DFT results

Within evGW0@r2SCAN, Cd5Hg2ZnS8 (P1) is found to have a calculated widest gap near the Fermi level of 1.548 eV and a calculated gap between filled and empty levels of 1.548 eV.
cubic ordered NaBr<sub>0.25</sub>I<sub>0.75</sub> (Pm-3m, no. 221) was studied in HSE, where its calculated widest gap near the Fermi level equals 4.798 eV and its calculated gap between filled and empty levels equals 4.798 eV.
Neutral F at an interstitial site (F<sub>i</sub>) in cubic potassium hexahydridosilicate (Fm-3m, no. 225) (36-atom host supercell) was studied in B1WC (remark: doubtful: the run may have ended in a false, metastable or unconverged electronic or spin state), where its calculated widest gap near the Fermi level equals 1.851 eV, its calculated gap between filled and empty levels equals 0.741 eV, its net spin moment of the cell equals 0.931 μB and its largest spin moment on one atom equals 0.114 μB.
In the lab, undoped InSb (cubic, F-43m) shows a band gap of 0.18 eV (300 K). Within r²SCAN, a Gd dopant on an In site (Gd<sub>In</sub>) in zinc-blende indium monoantimonide (12.5% Gd-doped) is found to have a calculated widest gap near the Fermi level of 0.201 eV and a calculated gap between filled and empty levels of 0.201 eV.
rhombohedral AcOH (R-3m, no. 166) was studied in HISS, where its calculated widest gap near the Fermi level equals 4.888 eV and its calculated gap between filled and empty levels equals 4.888 eV.
Within HSE06+D3(BJ), a neutral Mg-on-Sn antisite defect (Mg<sub>Sn</sub>) (site 1 of 2) in monoclinic MgSn<sub>2</sub>ZnO<sub>4</sub> (Pm, no. 6) (32-atom host supercell) is found to have a calculated widest gap near the Fermi level of 2.574 eV and a calculated gap between filled and empty levels of 2.574 eV.
Within AM05, neutral Li at an interstitial site (Li<sub>i</sub>) in monoclinic MgZn<sub>4</sub>Se<sub>4</sub>Te (Cm, no. 8) (30-atom host supercell) is found to have a calculated widest gap near the Fermi level of 1.235 eV and a calculated gap between filled and empty levels of 0.000 eV.
orthorhombic AgSe<sub>3</sub>I (Pmna, no. 53) was studied in TPSSh, where its calculated widest gap near the Fermi level equals 2.326 eV and its calculated gap between filled and empty levels equals 2.326 eV.
Within RS-DDH, orthorhombic Zr<sub>2</sub>TiSiO<sub>8</sub> (Cmm2, no. 35) is found to have a calculated widest gap near the Fermi level of 4.228 eV and a calculated gap between filled and empty levels of 4.228 eV.
A Na dopant on a Mg site (Na<sub>Mg</sub>) in monoclinic MgGa<sub>4</sub>O<sub>7</sub> (C2/c, no. 15) (substitution level 1/4) was studied in PBEsol0, where its calculated widest gap near the Fermi level equals 3.511 eV, its calculated gap between filled and empty levels equals 0.913 eV, its net spin moment of the cell equals 1 μB and its largest spin moment on one atom equals 0.336 μB.
A neutral Be vacancy defect (v<sub>Be</sub>) (site 1 of 2) in triclinic Be<sub>2</sub>H<sub>3</sub>BO<sub>5</sub> (P1, no. 1) (33-atom host supercell) was studied in HSE06+D3(BJ), where its calculated widest gap near the Fermi level equals 5.142 eV, its calculated gap between filled and empty levels equals 0.325 eV, its net spin moment of the cell equals 2 μB and its largest spin moment on one atom equals 0.414 μB.
An In dopant on a Sn site (In<sub>Sn</sub>) in trigonal Hf<sub>2</sub>ZrSnSe<sub>8</sub> (P3m1, no. 156) (substitution level 1/4) was studied in HISS, where its calculated widest gap near the Fermi level equals 1.070 eV, its calculated gap between filled and empty levels equals 0.000 eV and its largest spin moment on one atom equals 0.157 μB.
A C dopant on a P site (C<sub>P</sub>) in orthorhombic Al<sub>4</sub>PAsSb<sub>2</sub> (Amm2, no. 38) (substitution level 1/4) was studied in HSE, where its calculated widest gap near the Fermi level equals 0.781 eV and its calculated gap between filled and empty levels equals 0.000 eV.
Within r2SCAN+D3(BJ), a neutral Nb-on-Al antisite defect (Nb<sub>Al</sub>) in monoclinic aluminum orthoniobate (C2/c, no. 15) (24-atom host supercell) is found to have a calculated widest gap near the Fermi level of 2.220 eV and a calculated gap between filled and empty levels of 0.000 eV.
A Sr dopant on a Ca site (Sr<sub>Ca</sub>) in cubic perovskite rubidium calcium hydride (substitution level 1/8) was studied in DSH, where its calculated widest gap near the Fermi level equals 6.066 eV and its calculated gap between filled and empty levels equals 6.066 eV.
A S dopant on a Cl site (S<sub>Cl</sub>) (site 1 of 2) in rhombohedral Na<sub>2</sub>CdSnCl<sub>6</sub> (R3, no. 146) (substitution level 1/24) was studied in r2SCAN+D3(BJ)-ATM, where its calculated widest gap near the Fermi level equals 1.514 eV and its calculated gap between filled and empty levels equals 0.579 eV.
tetragonal CdZn<sub>2</sub>SSe<sub>2</sub> (I-4m2, no. 119) was studied in DD-r2SCANH, where its calculated widest gap near the Fermi level equals 2.568 eV and its calculated gap between filled and empty levels equals 2.568 eV.
Within HSE, a Mo dopant on a Ti site (Mo<sub>Ti</sub>) in orthorhombic SrTiSi<sub>2</sub>O<sub>7</sub> (Cmcm, no. 63) (substitution level 1/4) is found to have a calculated widest gap near the Fermi level of 3.488 eV and a calculated gap between filled and empty levels of 2.295 eV.
A Hg dopant on a Na site (Hg<sub>Na</sub>) (site 2 of 2) in rhombohedral Na<sub>2</sub>SrSnI<sub>6</sub> (R3, no. 146) (substitution level 1/6) was studied in HSE, where its calculated widest gap near the Fermi level equals 1.764 eV, its calculated gap between filled and empty levels equals 0.673 eV, its net spin moment of the cell equals 1 μB and its largest spin moment on one atom equals 0.432 μB.
monoclinic Mg<sub>5</sub>NiO<sub>6</sub> (C2/m, no. 12) was studied in RS-DDH, where its calculated widest gap near the Fermi level equals 6.087 eV, its calculated gap between filled and empty levels equals 6.087 eV and its largest spin moment on one atom equals 1.702 μB.
A neutral Ba interstitial in Ba3CaTe4 (P2/c) (32-atom cell) was studied in HSE, where its calculated widest gap near the Fermi level equals 2.076 eV and its calculated gap between filled and empty levels equals 0.000 eV.
LiCrP2O7 (P21) was studied in DSH, where its calculated widest gap near the Fermi level equals 7.964 eV, its calculated gap between filled and empty levels equals 7.964 eV and its largest spin moment on one atom equals 2.923 μB.
A Be dopant on a Ga site (Be<sub>Ga</sub>) (2-fold site) in tetragonal iron trigallide (P4<sub>2</sub>/mnm, no. 136) (substitution level 1/24) was studied in HSE, where its calculated widest gap near the Fermi level equals 0.576 eV and its calculated gap between filled and empty levels equals 0.000 eV.
Within HSE, monoclinic CsIn<sub>5</sub>S<sub>8</sub> (C2/m, no. 12) is found to have a calculated widest gap near the Fermi level of 2.361 eV and a calculated gap between filled and empty levels of 2.361 eV.